DFT results

Q: What does GGA-PBEsol give for monoclinic Ba2 O6 Se1 Te1 (#6) (remark: doubtful)?
A: The hole mass (harmonic mean over directions) is 1.465 m_e.

Task: estimate the rSCAN result for tetragonal Ga1 O4 P1 (#82) (uniaxial strain ε = +2.4% along [110]) (remark: doubtful).
Answer: hole mass (harmonic mean over directions) 4.835 m_e

Q: What does rev-vdW-DF2 give for GaAlAsSb (P3m1) (-2% biaxial strain in the (0001) plane)?
A: The hole mass (harmonic mean over directions) is 0.157 m_e.

Task: estimate the WC result for cubic O3 Pb1 Ti1 (#221) (pressure: 5 GPa).
Answer: hole mass (harmonic mean over directions) 0.403 m_e

Q: What does GGA-PBE give for GaBP2 (R3m) (+1.6% biaxial strain in the (0001) plane, other dimensions held)?
A: The hole mass (harmonic mean over directions) is 0.251 m_e, the energy relative to the unstrained cell is 6.001 meV/atom and the mean in-plane stress, positive in tension is 3.653 GPa.

Q: What does GGA-PBEsol give for tetragonal Ge5 N8 Si1 (#82) (biaxial ε∥ = -0.5%, (001) plane) (remark: doubtful)?
A: The hole mass (harmonic mean over directions) is 1.417 m_e.

Q: What does GGA-PBE give for 8H-SiC (uniaxial strain ε = +1.5% along [11-20])?
A: The hole mass (harmonic mean over directions) is 0.559 m_e, the energy relative to the unstrained cell is 3.273 meV/atom and the uniaxial stress, positive in tension is 6.573 GPa.
In the lab, unstrained SiC (4H, P63mc) shows a hole mass of 1 m_e (density-of-states).

Task: estimate the GGA-PBEsol result for Al2Se3 (R3) (remark: doubtful).
Answer: hole mass (harmonic mean over directions) 1.105 m_e

Q: What does MS2 give for orthorhombic Al1 As1 In1 P1 (#25)?
A: The hole mass (harmonic mean over directions) is 0.231 m_e.

Q: What does GGA-PBEsol give for rhombohedral Al2 Ga1 O6 Y1 (#146) (remark: doubtful)?
A: The hole mass (harmonic mean over directions) is 2.207 m_e.

Q: What does DFT-LDA give for rhombohedral Sb1 Sc1 Se2 Te1 (#160)?
A: The hole mass (harmonic mean over directions) is 0.679 m_e, the shear modulus (Hill average) is 23.55 GPa, the Young's modulus (Hill average) is 58.98 GPa, the elastic constant C11 is 89.05 GPa and the elastic constant C12 is 29.71 GPa.

Q: What does GGA-PBE give for rhombohedral Al1 Ga1 N2 (#160) (biaxial ε∥ = +2%, (0001) plane)?
A: The hole mass (harmonic mean over directions) is 0.459 m_e, the energy relative to the unstrained cell is 11.69 meV/atom and the mean in-plane stress, positive in tension is 8.226 GPa.